Simulation summary

ordered GeS$_{0.5}$Se$_{0.5}$, $\mathrm{Al_{Ge}}$ (next to 2 S and 1 Se) in a sheet, 25% Al substitution
functional: PBE
remark: doubtful: the moment doesn't fit the electron count, so bands are partly filled on this k-mesh
theoretical highest occupied to lowest unoccupied eigenvalue gap: 0.000 eV

ordered Sn$_{0.25}$Ge$_{0.75}$ in #31, neutral $\mathrm{Sn_{i}}$, 32-atom supercell
functional: PBEsol
theoretical highest occupied to lowest unoccupied eigenvalue gap: 0.000 eV

NaFeO$_2$ in #12
functional: PBEsol
theoretical highest occupied to lowest unoccupied eigenvalue gap: 0.066 eV

ordered Si$_{0.5}$Ge$_{0.375}$Sn$_{0.125}$ in #25, neutral $\mathrm{V_{Ge}}$ (next to 2 Ge and 2 Sn), 32-atom supercell
functional: GFN1-xTB (tight binding)
theoretical highest occupied to lowest unoccupied eigenvalue gap: 0.000 eV

KCuH$_3$ in #140, $\mathrm{Y_{K}}$, site fraction 1/8
functional: PBE
theoretical highest occupied to lowest unoccupied eigenvalue gap: 0.000 eV

AlGe$_{10}$Si in #1, small pair separation
functional: WC
theoretical highest occupied to lowest unoccupied eigenvalue gap: 0.000 eV

ordered Ge$_{0.3}$Si$_{0.7}$ in #8, $\mathrm{Ga_{Si}}$ (site 2 of 7), site fraction 1/21
functional: MS2
theoretical highest occupied to lowest unoccupied eigenvalue gap: 0.000 eV

ordered Sc$_{0.5}$In$_{0.5}$N in #141, neutral $\mathrm{V_{N}}$, 32-atom supercell
functional: vdW-DF-C09
theoretical highest occupied to lowest unoccupied eigenvalue gap: 0.000 eV

YScPt$_2$Bi$_2$ in #115, $\mathrm{Sb_{Bi}}$ (site 2 of 2), site fraction 1/8
functional: WC
theoretical highest occupied to lowest unoccupied eigenvalue gap: 0.000 eV

CrSBr in #59, neutral $\mathrm{V_{S}}$, 36-atom supercell
functional: r2SCAN+rVV10
theoretical highest occupied to lowest unoccupied eigenvalue gap: 0.033 eV

ordered MoS$_{0.75}$Se$_{1.25}$ in #156, $\mathrm{P_{S}}$ (site 1 of 3), site fraction 1/9
functional: PBE+D3(BJ)
theoretical highest occupied to lowest unoccupied eigenvalue gap: 0.000 eV

zinc-blende AlAs in F-43m, neutral Al-on-As antisite, 54-atom cell
functional: LDA
theoretical highest occupied to lowest unoccupied eigenvalue gap: 0.000 eV

ordered PbSe$_{0.25}$Te$_{0.75}$ in #123, $\mathrm{Sb_{Te}}$ (site 2 of 2), 16.7% Sb substitution
functional: optB88-vdW
theoretical highest occupied to lowest unoccupied eigenvalue gap: 0.000 eV

Na$_4$FeO$_4$ in #2, $\mathrm{Mg_{Na}}$ (site 3 of 4), 12.5% Mg substitution
functional: PBEsol
theoretical highest occupied to lowest unoccupied eigenvalue gap: 0.211 eV

Nb$_6$As$_5$P in #5, $\mathrm{S_{As}}$ (site 1 of 3), site fraction 1/15
functional: PBE
theoretical highest occupied to lowest unoccupied eigenvalue gap: 0.000 eV

ordered Sn$_{0.25}$Ge$_{0.75}$C in #6, $\mathrm{Ga_{Ge}}$ (site 1 of 3), site fraction 1/12
functional: PBE
theoretical highest occupied to lowest unoccupied eigenvalue gap: 0.000 eV